When Y₂Pd₅Ge₂ (P4/mmm, no. 123) is calculated with MS-PBEl, the electronic density of states near the Fermi level (within about 0.4 eV) is 0.365 states/eV per atom.